Computed values

We ran r2SCAN+rVV10 on a sheet of Ca2MnBr6 in C2/m (2 layers) and found that its electron effective mass m* is 1.39 m0.
We ran HSE06 on a neutral missing Sc atom (V(Sc)) (site 7 of 7) in orthorhombic Sc14HfTi in Amm2 (32-atom supercell) and found that its DOS near EF (about ±0.4 eV) is 1.183 states/eV per atom.